DD-RSH-CAM predicts that Vac_S in monoclinic PdGeSeS2 (space group C2/m) (site 4i at 0.13 0 0.96) has a transition level ε(0/2+) measured from the VBM of 0.65 eV, a transition level ε(0/2+) measured down from the CBM of 1.83 eV, a transition level ε(1-/0) measured from the VBM of 1.60 eV, a transition level ε(1-/0) measured down from the CBM of 0.88 eV, a transition level ε(2-/1-) measured from the VBM of 2.03 eV and a transition level ε(2-/1-) measured down from the CBM of 0.44 eV. r2SCAN with HSE06 band edges predicts that H_i in monoclinic Ti6Li2O13 (space group C2/m) has a zero-phonon energy for hole capture at a centre of charge 0 of 3.92 eV, a relaxation energy E_rel (hole capture, initial charge 0) of 0.74 eV, an average vibrational quantum for hole capture by a center of charge 0 of 90 meV, a lower bound on the HR factor for hole capture at charge 0 of 8.2, a classical NMP hole-capture barrier (initial charge state 0) of 3.44 eV and a peak emission energy E_em for hole capture at charge 0 (if radiative) of 3.18 eV. r2SCAN with HSE06 band edges predicts that Sb_Sn in tetragonal Sn2ZnBeAs4 (space group I-4) (site 2d at 0 0.5 0.75, in the growth that favours it most) has a defect formation energy of the +1 charge state for E_F at the valence band edge of 0.16 eV and a defect formation energy of the 0 charge state for E_F at the valence band edge of 1.04 eV. r2SCAN+rVV10 gives a statistically disordered mixed crystal of Sc2Te1.125S1.875 (space group Fddd) an average volume per atom of 24 Å³/atom. r2SCAN gives a (010) slab of orthorhombic In2IrSr (space group Cmcm) (top layer Sr, then 2 In) a Δz of surface Sr (positive away from the slab center) of -0.15 Å. r2SCAN with HSE06 band edges predicts that Sn on Bi's site in BaBi2B4O10 (space group P21/c) (site 4e at 0.27 0.65 0.63, in the growth that favours it most) has a midgap formation energy of 1.51 eV. HSE06 gives the (010) surface of Sr3O2(AsO4) (space group Cmc21) (ending in 2 O over O, As and 2 Sr, from the bulk band edges) an ionisation energy of 6.3 eV. r2SCAN with HSE06 band edges predicts that Vac_Zn in monoclinic Au2ZnF8 (space group P21/c) (remark: further charges may be stable) has an unpaired electron number in the q = -1 state of 1 and an unpaired electron number in the q = -2 state of 0.00. HSE06 predicts that the (Vac_Si–Vac_C) defect complex in 4H-SiC (remark: v_Si can rearrange into a lower defect) has a pair binding energy (energy released on pairing) for (Vac_C–Vac_Si)¹⁺ from Vac_C²⁺ + Vac_Si¹⁻ of 3.27 eV, a pair binding energy (energy released on pairing) for (Vac_C–Vac_Si)⁰ from Vac_C¹⁺ + Vac_Si¹⁻ of 3.90 eV, a pair binding energy (energy released on pairing) for (Vac_C–Vac_Si)¹⁻ from Vac_C⁰ + Vac_Si¹⁻ of 3.67 eV, a pair binding energy (energy released on pairing) for (Vac_C–Vac_Si)²⁻ from Vac_C⁰ + Vac_Si²⁻ of 3.77 eV and a pair binding energy (energy released on pairing) for (Vac_C–Vac_Si)³⁻ from Vac_C⁰ + Vac_Si³⁻ of 3.39 eV. HSE06 gives Br interstitial migration in α-quartz SiO2 (q=+1) (remark: this method missed its lab check) a migration energy E_m parallel to [0 0 1] of 0.47 eV. r2SCAN+rVV10 with HSE06 band edges predicts that F_S in zinc-blende HgS (in the growth that favours it most) has a defect formation energy of the +1 charge state for E_F at the valence band edge of 0.10 eV and a defect formation energy of the 0 charge state for E_F at the valence band edge of 0.49 eV. DD-RSH-CAM predicts that Li on Mg's site in Mg3Sb2 (space group P-3m1) (site 1a at 0 0 0) has a transition level ε(1-/0) measured from the VBM of 0.00 eV and a transition level ε(1-/0) measured down from the CBM of 0.62 eV. r2SCAN+rVV10 with HSE06 band edges gives Cd_Cu in stannite-type CdCu2SiTe4 a transition level ε(0/1+) measured from the VBM of 1.27 eV and a transition level ε(0/1+) measured down from the CBM of 0.02 eV. r2SCAN+rVV10 with HSE06 band edges predicts that Se_As in hexagonal AgBaAs (space group P63/mmc) (in the growth that favours it most) has a midgap formation energy of 1.51 eV. r2SCAN+rVV10 gives a (1110) slab of tetragonal Cd2Hg2MgSe5 (space group I-4m2) (top layer Cd2Hg2MgSe5, then Cd2Hg2MgSe5, from the bulk band edges) a CBM depth below vacuum of 5.2 eV. r2SCAN gives a (111) slab of Ni16Nb6Si7 G phase (top layer 3 Nb, then 3 Ni and, on the other side, top layer 3 Ni, then Ni2Si4) a mean E_surf of 2.62 J/m2 and a half the trace of the mean surface stress tensor (tensile positive) of 1.6 N/m. r2SCAN with HSE06 band edges gives H_i in rhombohedral B4C (space group R-3m) (in the growth that favours it most) a defect formation energy of the +1 charge state for E_F at the valence band edge of 0.32 eV and a defect formation energy of the 0 charge state for E_F at the valence band edge of 2.68 eV. r2SCAN predicts that a (010) slab of orthorhombic Ga4NiY (space group Cmcm) (top layer 2 Ga, then Ga) has a work function Φ of 4.1 eV. r2SCAN+rVV10 with HSE06 band edges predicts that Ag vacancy in AgInTeS (space group Cc) has a transition level ε(1-/0) measured from the VBM of 0.04 eV and a transition level ε(1-/0) measured down from the CBM of 1.11 eV. HSE06 gives Al on La's site next to N on O's site in hexagonal La2O3 (space group P-3m1) (remark: the host may rearrange around Al_La–N_O(+7); Al_La–N_O(+7) may not be converged; Al_La–N_O(+5) may not be converged) a transition level ε(5+/7+) measured from the VBM of 0.55 eV and a transition level ε(5+/7+) measured down from the CBM of 4.76 eV. r2SCAN with HSE06 band edges predicts that Cu_i in hexagonal MoO3 (space group P63/m) (in equilibrium with the phases into which the crystal would decompose) (remark: further charges may be stable) has a defect formation energy of the +3 charge state for E_F at the valence band edge of -2.99 eV, a defect formation energy of the +2 charge state for E_F at the valence band edge of -2.77 eV, a defect formation energy of the +1 charge state for E_F at the valence band edge of -1.35 eV and a defect formation energy of the 0 charge state for E_F at the valence band edge of 2.02 eV. HSE06 gives the (Sr_Zr–C_O) defect complex in m-ZrO2 (remark: C_O–Sr_Zr(+4) is lower with its parts further apart; the host may rearrange around C_O–Sr_Zr(+4); C_O–Sr_Zr(+4) may not be converged) a defect magnetic moment μ in the q = +4 state of 0 Bohr magnetons. r2SCAN+U predicts that a (0001) slab of rhombohedral CaFe2Sb2P6O24 (space group R-3) (top layer Fe, then 3 O) has a position of filled surface states above the valence band edge of 0.20 eV, a bulk CBM minus lowest unoccupied surface-state energy of 0.82 eV and a direction-averaged surface stress (tensile positive) of -1.0 N/m. HSE06 predicts that the (021) surface of LaC6N9 (space group Cmcm) (ending in N over 2 C, 2 N, N and 2 C, from the bulk band edges) has a CBM depth below vacuum of 2.9 eV. r2SCAN with HSE06 band edges predicts that Vac_Ga in cubic GaIn3P4 (space group P-43m) has a FWHM at 300 K of the luminescence from hole capture by a centre of charge -3 of 0.20 eV. r2SCAN with HSE06 band edges predicts that Fe_Ag in monoclinic Ag2PO3F (space group C2/c) (site 4e at 0 0.03 0.25) (remark: further charges may be stable) has an unpaired electron number in the q = +1 state of 4. r2SCAN gives a (105) slab of tetragonal Al5PtIr4 (space group P4/mmm) (top layer Al5PtIr4, then Al5PtIr4) an E_surf of 1.7 J/m2. r2SCAN+rVV10 with HSE06 band edges gives B_i in 2H-MoS2 (remark: further charges may be stable) an unpaired electron number in the q = +3 state of 0.00, an unpaired electron number in the q = +2 state of 1, an unpaired electron number in the q = +1 state of 0.00, an unpaired electron number in the q = 0 state of 1 and an unpaired electron number in the q = -1 state of 0.00. r2SCAN gives tetragonal Lu2Ba3O6 (space group I4/mmm) an energy above hull (E_hull) of 16 meV per atom, an E_coh per atom of 6.16 eV atom⁻¹ and a mass per unit volume of 7.20 g/cc. r2SCAN with HSE06 band edges predicts that Zr_Lu in orthorhombic Lu2CaO4 (space group Pnma) (site 4c at 0.08 0.25 0.89) (remark: further charges may be stable) has a zero-phonon energy for hole capture at a centre of charge 0 of 4.73 eV, a relaxation energy E_rel (hole capture, initial charge 0) of 1.03 eV, an average vibrational quantum for hole capture by a center of charge 0 of 65 meV, a lower bound on the HR factor for hole capture at charge 0 of 15.9, a classical NMP hole-capture barrier (initial charge state 0) of 3.30 eV and a peak emission energy E_em for hole capture at charge 0 (if radiative) of 3.69 eV. r2SCAN+rVV10 with HSE06 band edges gives interstitial H in CdZn3Se4 (space group Amm2) (in the growth that favours it most) a midgap formation energy of 1.87 eV. r2SCAN+rVV10 gives the (10-17) surface of TeSe2 (space group R-3m) (ending in Se over Te) a direction-averaged surface stress (tensile positive) of 0.2 N/m.